Calculated properties

With HSE06, we obtain for CsKS in Pnma a calculated smallest direct gap of 3.59 eV and a calculated E$_{g}$ (with SOC) of 3.58 eV.
Calculations on Ba3Pd2Bi7 in Cmmm with r2SCAN+rVV10 yield a formation energy from the elements of -0.7 eV per atom.
Calculations on NaCuO$_{2}$ in C2/m with r2SCAN yield a number of 3d electrons per copper atom in filled states of 9.0, an occupied Cu 3d band centre relative to the VBM of -3.02 eV, a number of 2p electrons per oxygen atom in filled states of 5.1 and an occupied O 2p band centre relative to the VBM of -2.70 eV.
Calculations on CrCoIr$_{3}$ in P$\bar{1}$ with r2SCAN yield a ⟨V$_{Bader}$⟩(Cr) of 9.1 Å³, a ⟨V$_{Bader}$⟩(Co) of 9.9 Å³ and a ⟨V$_{Bader}$⟩(Ir) of 15.8 Å³.
Calculations on Sc$_{2}$RuIn$_{2}$ in I4/mmm with r2SCAN yield a hyperbolic bandwidth of 0.00 eV and an average imaginary part of the interband relative permittivity (800–2500 nm) of 41.
Calculations on SrCa$_{2}$Ag$_{6}$ in P6/mmm with r2SCAN yield a ħω_p (intraband, unscreened) of 5.39 eV, a smallest eigenvalue of the unscreened plasma frequency tensor of 4.56 eV, a ħω of the lowest plasmon of 3.90 eV, a transparency bandwidth above the plasmon resonance of 0.00 eV, a plasmonic quality factor −ε$_{1}$/ε$_{2}$ at 633 nm of 0.86 and a solar absorptance of an opaque sample of 30 %.
With r2SCAN, we obtain for NbCoRhGa in F-43m a density of states at the Fermi level of 0.12 per eV per atom.
Calculations on Cu$_{2}$Si in Immm with r2SCAN (remark: metallic, and in good metals electrons carry most of the heat) yield an electronic thermal conductivity κ$_{e}$ at 300 K estimated using the Wiedemann-Franz law of 78 W/m-K, a bulk-to-shear modulus ratio of 2.94, a speed of sound (longitudinal) of 5.51 km/s, a transverse sound velocity of 2.66 km/s, a mean acoustic wave velocity of 2.99 km/s, a T$_{Debye}$ of 390 K and a minimum lattice thermal conductivity κ$_{min}$ of 1.2 W/m-K.
Calculations on Sr$_{3}$Fe$_{2}$IrO$_{9}$ in P$\bar{3}$m1 with r2SCAN yield a Θ$_{CW}$ of -936 K.
Calculations on FePd$_{6}$Ag$_{3}$ in P2$_{1}$/m with r2SCAN yield a calculated electronic band gap of 0.0 eV.
With r2SCAN+U, we obtain for FeGe$_{2}$O$_{4}$ in P4$_{1}$22 a calculated smallest direct gap of 2.17 eV.
Calculations on Ti$_{4}$Ir$_{3}$Zn in Fmmm with r2SCAN yield a N(E$_{F}$) with SOC of 0.81 per eV per atom and a cohesive energy with SOC of 5.66 eV per atom.